Task: estimate the r2SCANh, of the electrons alone, at long wavelengths result for Au₂CdCs₂Te₄Zn (space group C222).
Answer: birefringence δ 0.369 and refractive index 2.336

Q: What does r2SCAN+rVV10 give for a (011̄2)-oriented SSi₂Zn surface (space group R3m) (remark: may be polar)?
A: The surface formation energy is 1.23 J/m².

Q: What does HSE06 hybrid DFT give for F₆NOSb (space group P1̄)?
A: The theoretical lowest direct bandgap is 5.16 eV.

Task: estimate the r2SCAN+rVV10 result for Bi₂InK₃S₆ (space group R3m).
Answer: net magnetic moment μ 0.00 Bohr magnetons per atom